| compound | symmetry | case | functional | RMS displacement of Cu along one axis at 298 K (r2SCAN) [Å] |
|---|---|---|---|---|
| delafossite CuGaO2 | R-3m | element: Cu | r2SCAN, harmonic | 0.098 |